## β-Si3N4 [P63/m], Ag on Si's site
DFT-r2SCAN results
distance from the Ag atom to its nearest neighbour, N (charge +1): 1.95 Å
displacement of the Ag atom from the lattice site (charge +1): 0.37 Å
distance from the Ag atom to its nearest neighbour, N (charge -2): 2.05 Å
displacement of the Ag atom from the lattice site (charge -2): 0.10 Å
distance from the Ag atom to its nearest neighbour, N (charge -3): 2.07 Å
displacement of the Ag atom from the lattice site (charge -3): 0.34 Å

## the gas-phase dissociation BBr3(thf) → BBr2(thf) + Br, thf: tetrahydrofuran
ωB97M-V//ωB97X-D3(BJ) results
remark: not checked against measurements
bond dissociation energy at 0 K: 4.20 eV

## gaseous MoF4Cl, name: chlorotetrafluoromolybdenum
ωB97X-D3(BJ) results
Hirshfeld charge on the Mo atom: 0.98 e
least positive Hirshfeld charge on one F atom: -0.27 e
most positive Hirshfeld charge on one F atom: -0.17 e
Hirshfeld charge on the Cl atom: -0.10 e
Hirshfeld spin population on the Mo atom: 0.77
lowest Hirshfeld spin population on one F atom: 0.00

## Cd-doped wurtzite ZnO with Cd on 33.3% of cation sites, zero external stress, single Zn32Cd16O48 SQS cell, lowest-lying free (unconstrained) switching path found, 48-f.u. cell
DFT-PBEsol results
remark: not checked against measurements
switching barrier: 50.5 meV per formula unit

## AlH2(CH3) adsorbate on γ-phase TiAl(110) with Al termination
r2SCAN+rVV10//rev-vdW-DF2 results
remark: the same calculation in rev-vdW-DF2 missed its lab check; the slab's lower magnetic state isn't used
adsorption energy (negative if bound): -2.29 eV
formation energy (against Al(s), CH4(g) and H2(g)): -0.54 eV

## an extra H atom in amorphous Ti60Ni40, in one cell, at the highest saddle of the easiest endless path, with nearby atoms Ni 1.63, Ni 1.65, Ti 1.93, Ti 2.22, Ti 2.32 Å away
DFT-r2SCAN results
remark: a learned potential made the glass
Bader charge of H: -0.51 e
rough partial volume of H: 3.4 Å³
change in the cell's magnetic moment on adding H: 0.34 μB
largest displacement of a host atom (one of Ti): 0.16 Å

## CO adlayer on the Si-terminated TaSi2(10-12) surface, surface cell area 1.53 nm²
RPBE//rev-vdW-DF2 results
remark: not checked against measurements; at best metastable in rev-vdW-DF2; lies above a mixture of thinner and denser layers in rev-vdW-DF2
mean adsorption energy per adsorbate (negative if bound) (11.8 per nm²): -0.24 eV

## gas-phase dissociative electron attachment e⁻ + TiCp(NMe2) → TiCp⁻ + NMe2
r2SCAN-D4//ωB97X-D3(BJ) results
remark: not checked against measurements; a ground state's spin is unsure; an electronic state is unsure
thermochemical threshold energy at 0 K: 3.21 eV

## gas-phase dissociation HNMe2⁺ → NMe2⁺ + H, parent molecule: dimethylamine
ωB97M-V//ωB97X-D3(BJ) results
remark: not checked against measurements; a ground state's spin is unsure; the ion is taken intact, though it has a lower isomer
dissociation energy at 0 K: 4.55 eV

## HfF4/Si(100)-(2×1)-Cl (one Cl bonded to each dimer atom), coverage 0.85 per nm², reacted: HfF4Cl (with Cl from the surface, on Si)
RPBE-D3//r2SCAN+rVV10 results
remark: not checked against measurements; other products may be lower
reactive adsorption energy from the gas (negative if exothermic): -0.16 eV

## TaHF4···Al(CH3)2F product complex formed by gas-phase ligand exchange between TaF5 and AlH(CH3)2, S = 0
ωB97M-V//ωB97X-D3(BJ) results
remark: not checked against measurements
enthalpy at 298 K relative to the separated reactants: -157.8 kJ/mol

## Sn_Se in free-standing puckered monolayer SnSe
dielectric-dependent range-separated hybrid r2SCAN results
remark: an unsure charge correction; such values missed their lab check
transition level above valence band (+2/0): 0.59 eV
transition level below conduction band (+2/0): 1.60 eV
transition level relative to the vacuum level (+2/0): -4.49 eV

## gaseous MoCl4(OH)⁻, triplet, anion of: tetrachloro(hydroxo)molybdenum
ωB97M-V//ωB97X-D3(BJ) results
remark: the singlet is spin-contaminated, so the true gap is probably about twice this
electronic energy of the singlet relative to the triplet: 0.36 eV

## gas-phase dissociative electron attachment e⁻ + Ni(CO)2(CNMe) → Ni(CO)2 + CNMe⁻ (as loosely held pieces), CNMe: methyl isocyanide
B2GP-PLYP-D3(BJ)//ωB97X-D3(BJ) results
remark: not checked against measurements
thermochemical threshold energy at 0 K: 2.11 eV

## a-Ta2O5 with a surface OH coverage of 4.7 per nm², reaction O-H* + MoCl5 → O-MoCl4* + HCl at a full inhibitor layer of aniline (bound by aniline + OH* → C6H6N* + H2O; 3.9 per nm²), less one molecule per cell,, 1.27 nm² supercell
r2SCAN+rVV10 results
remark: not checked against measurements; one patch of a glass that a learned potential made; the adsorbed precursor is ionized, so this holds only at about one per cell; the slab has a lower form
activation barrier (from the adsorbed state): 0.75 eV

## CoSi2 [Fm-3m], off-center F on Co's site
PBEsol + defect scattering theory results
remark: not checked against measurements
residual resistivity in the dilute limit: 21.2 μΩ cm per at.%

## a-Al2O3 with a surface OH coverage of 7.2 per nm², reaction O-H* + AlMe2(OiPr) → O-AlMe2* + iPrOH (AlMe2(OiPr) = isopropoxodimethylaluminium) at a full inhibitor layer of acetic acid (bound by AcOH + OH* → C2H3O2* + H2O; 5.4 per nm²), less one molecule per cell,, supercell area 1.11 nm², p_gas = 10 Pa
transition-state theory on r2SCAN+rVV10 results
remark: not checked against measurements; one patch of a glass that a learned potential made; the reference layer relaxed to a lower form; the slab has a lower form; with estimated vibrations
log10 of the prefactor of the reaction from the adsorbed state in s⁻¹ (250 °C): 13.1
log10 of the rate constant of the reaction from the adsorbed state in s⁻¹ (250 °C): -3.4

## zinc-blende SiGe [F-43m], interstitial C, an ordered alloy, net spin 0 μB at charge 0 and 1 μB at charge -1
DFT-r2SCAN results
mass-weighted displacement ΔQ between the charge states (0/-1): 2.32 amu^½ Å
largest displacement of an atom between the charge states (0/-1): 0.25 Å

## low quartz (SiO2), complex formed by O-site F and Si-site C, charge +1, C1 symmetry, atom: the defect's C, with 3 O as neighbours
DFT-r2SCAN results
single-atom (Einstein) wavenumber (stiffest axis, with all other atoms held): 1314 cm-1
single-atom (Einstein) wavenumber (middle axis, with all other atoms held): 1284 cm-1
single-atom (Einstein) wavenumber (softest axis, with all other atoms held): 679 cm-1

## Zr2Ir [I4/mcm, No. 140], at the r2SCAN equilibrium geometry
r2SCAN + SOC results
remark: the lattice has imaginary phonons at 295 K in one or more functionals
ballistic conductance per area (across the (001) plane): 0.482 ×10¹⁵ S/m²
ballistic conductance per area (across the (100) plane): 0.471 ×10¹⁵ S/m²
ballistic conductance per area (across the (110) plane): 0.472 ×10¹⁵ S/m²
ballistic conductance per area (across the (101) plane): 0.502 ×10¹⁵ S/m²
ballistic conductance per area (across the (111) plane): 0.498 ×10¹⁵ S/m²

## a-InGaZnO (In:Ga:Zn = 3:1:2), O atom (bonded to 4 In at 2.10 to 2.40 Å), sample 7, generated by quenching, no defect introduced
HSE06 on r2SCAN geometries results
remark: such values missed their lab check; a learned potential made the glass
quadrupole coupling C_Q of ¹⁷O: -1.77 MHz

## Al,F-codoped polar orthorhombic ZrO2 (Pca2₁) with Al on 12.5% of cation sites and F on 6.25% of anion sites, zero external stress, random alloy modelled by one Zr28Al4O60F4 SQS
DFT-r2SCAN results
remark: not checked against measurements; the polar phase is strongly distorted; a more distorted form of the stress-free polar phase is lower
lattice constant a: 5.347 Å
lattice constant b: 5.013 Å
lattice constant c: 5.087 Å

## Cu2O(100) with 5.6 bridging OH per 100 Å² (model for the native oxide on copper), (ethylcyclopentadienyl)(pyrrolyl)ruthenium adsorbed, 1.43 nm² supercell
transition-state theory on HSE06-D3(BJ)//r2SCAN+rVV10 results
remark: not checked against measurements
Arrhenius activation energy of molecular desorption (250 °C): 1.18 eV
log10 of the rate constant of molecular desorption in s⁻¹ (150 °C): 4.0
log10 of the rate constant of molecular desorption in s⁻¹ (250 °C): 6.7
log10 of the rate constant of molecular desorption in s⁻¹ (350 °C): 8.5
log10 of the rate constant of molecular desorption in s⁻¹ (450 °C): 9.7

## pair of neutral Cl and Ta atoms in vacuum, pair potential normalized to the Coulomb repulsion of the bare nuclei, lowest electronic state obtained
scalar-relativistic r2SCAN results
remark: not checked against measurements; lacks spin-orbit coupling, which matters here
screening function (1 Å apart): 0.00727
screening function (1.1 Å apart): 0.00515
screening function (1.2 Å apart): 0.00358
screening function (1.3 Å apart): 0.00241
screening function (1.4 Å apart): 0.00156
screening function (1.5 Å apart): 0.000925